First-principles data

When the reaction [C4H9O3P]H* + HfCl4 → [C4H9O3P]HfCl3* + HCl at a full inhibitor layer of butylphosphonic acid (bound by BuPO3H2 + OH* → PC4H10O3* + H2O; 5.4 per nm²) on a-Al2O3 with an OH site density of 7.2 sites/nm² (1.11 nm² surface unit cell) is calculated with optB88-vdW//r²SCAN+rVV10 (remark: not checked against measurements; from a constrained structure, not a true saddle; one patch of a glass that a learned potential made; the reference layer relaxed to a lower form; the slab has a lower form; the top may be a constrained point on the way into the layer), the transition-state energy (relative to the separated reactants) is 0.17 eV.

When the reaction Ru(EtCp)(dmpd) → C14H19Ru* + H* (by C-H scission; Ru(EtCp)(dmpd) = (2,4-dimethylpentadienyl)(ethylcyclopentadienyl)ruthenium) at a full inhibitor layer of acetylacetone (enol) (bound by Hacac → C5H7O2* + ½ H2; 2.5 per nm²) on bare Ru(0001) (1.57 nm² cell) is calculated with rev-vdW-DF2//r²SCAN+rVV10 (remark: not checked against measurements; the inhibitors move aside, over an unknown barrier), the transition-state energy (relative to the separated reactants) is 0.82 eV, the activation barrier (from the adsorbed state) is 1.67 eV, the shift of the transition-state energy by the inhibitor (inhibited less uninhibited surface, each at its best site) is 1.98 eV and the reaction energy (from the separated reactants to the adsorbed products) is 0.42 eV.